The (11-20) surface of Ti2AgCu3 (space group P3m1) (6.7 Å film) was studied in DFT-PBEsol, where its work function equals 4.08 eV.
Sb_Te (site 1 of 2) in ordered WSSe0.5Te0.5 (space group P3m1) (1 out of 8) was studied in r2SCAN+rVV10 (remark: doubtful), where its substitution energy equals 0.80 eV.
the (11-20) TiPt2Al4 surface (space group R-3m) (10.7 Å thick film) was studied in hybrid DFT (HSE06) (remark: doubtful: it includes the strain energy of another functional's geometry), where its surface energy equals 1.65 J/m2.
Within DFT (r2SCAN), Vac_H× in H4MnO2Cl2 (space group C2/m) (36-atom simulation cell) (remark: not the ground state) is found to have a mean outward shift of the defect site's first shell of neighbours of 0.113 Å and a largest shift of a host atom of 0.420 Å.